crystal, space group, theory, result
Ba₂Au₂AsP, "P-6m2, hexagonal", r2SCAN+rVV10, ρλ product along the least favorable axis 723 ×10⁻¹⁶ Ω m²
Sc₂ZrZn₈, "Immm, orthorhombic", r2SCAN meta-GGA, volume-normalised absorption cross-section of a small spherical particle in water over 400–700 nm 16 μm²/μm³; volume-normalised absorption cross-section of a small spherical particle in water over 700–1350 nm 5.5 μm²/μm³